clean Cu(111) surface versus an a-HfO2 surface with 6.7 OH groups per nm², initial uptake of (cyclopentadienyl)tris(dimethylamido)hafnium after the inhibitor 2,2,6,6-tetramethyl-3,5-heptanedione (enol) (100 Pa; a full layer wherever it stays), at 10 Pa precursor | transition-state theory on optB88-vdW//r²SCAN+rVV10 (no better than guessing on published processes) (remark: r2SCAN+rVV10 missed its lab check on sticking probabilities; first steps on ideal surfaces, not a film's selectivity; one patch of a glass that a learned potential made; this approach missed its lab check on selectivity; uptake on Cu(111) is rough) | log10 of the uptake rate on Cu(111) over that on HfO2 (150 °C): 48.6 | log10 of the uptake rate on Cu(111) over that on HfO2 (250 °C): 40.1